{"compound": "Ge(111) surface with every top-layer atom capped by a single Cl", "system": "recoil ejection of GeCl from the surface, 5.81 eV of recoil energy imparted along the outward normal to the entire GeCl moiety, attached via 3 Ge–Ge bonds with its Ge lying 2.16 Å beneath the topmost atom, 1.25 nm² simulation cell, 0 K, single run", "method": "r2SCAN molecular dynamics", "maximum substrate atom displacement at the moment of GeCl escape [angstrom]": 0.33}